{"formula": "AgIn", "sg": "P4/nmm", "xc": "r2SCAN-L", "volume [Å³ per atom]": 21.7}
{"formula": "Zn₄SSeTe₂", "sg": "I4̄2m", "xc": "DFT (r2SCAN)", "remark": "without LO-TO splitting", "top optical phonon [cm⁻¹]": 275}